DFT results

Calculations on Bi substituting for Ta (next to 3 Se and 3 Te) in TaWSe3Te [P3m1] (1 in 8) with HSE06 (remark: doubtful: the cells may differ in a second way, such as a distortion that only some of them made, so their differences needn't come from the stated change) yield a DOS near EF (about ±0.4 eV) of 0.243 states/eV per atom.